Formula & Symmetry & Functional & Remark & Density of states within about 0.2 eV of the Fermi level [states/eV per atom] & Spin polarisation near the Fermi level [%] \\
\hline
Ba2CaIrO6 & Fm-3m & DFT (PBE) & not the ground state; doubtful & 0.180 & 26.93 \\